Computed values

Crystal  Symmetry  System  Method  D(E) averaged from about 0.2 eV below to about 0.2 eV above EF [states/eV per atom]
monoclinic Os4Cd3Si3  C2/m, no. 12  (100) surface, 21.0 Å film  DFT (PBEsol)  0.762
tetragonal YBa2Cu3O6  -  (101) surface, 11.1 Å film  DFT (PBE)  0.426
hexagonal LaCu2  P6/mmm, no. 191  (11-20) surface, 8.6 Å film  DFT (PBE)  0.799
TiNiS2  Imm2  (010) surface, 11.2 Å film  DFT (r2SCAN)  0.514